DFT results

We ran DFT-r2SCAN on an In atom (with a share of the trapped electrons; neighbours O at 2.12, 2.17, 2.24 and 2.29 Å; nearest metal Zn at 2.60 Å; 1.85 Å from the defect) at an O vacancy (charge 0; the missing O was bonded to 2 In, 1 Ga and 1 Zn; nearest metals Zn at 1.8 Å, In at 1.9 Å, In at 2.7 Å, Ga at 3.3 Å and Ga at 3.5 Å) in InGaZnO<sub>4</sub> quenched into the amorphous state at 270 K ps⁻¹ (remark: not checked against measurements; a learned potential made the glass; includes a lasting rearrangement of the glass; with the core hole its sign may differ) and found that its initial-state ΔBE(In 1s) vs. the In mean in the defect-free film is -0.26 eV and its initial-state contribution to the In 1s binding energy shift, referenced to the same atom with no defect present is -0.30 eV.